DFT results

We ran DFT-PBEsol on zinc blende indium phosphide [No. 216] and found that its polycrystalline P-wave velocity is 4.809 km/s, its polycrystalline transverse sound velocity is 2.610 km/s and its Debye temperature (elastic) is 295.0 K. Measurements on InP (F-43m) find a longitudinal speed of sound of 5.13 km/s (zincblende, 300 K), a transverse speed of sound of 3.1 km/s (zincblende, 300 K) and a Debye temperature of 322 K (referred to 0 K).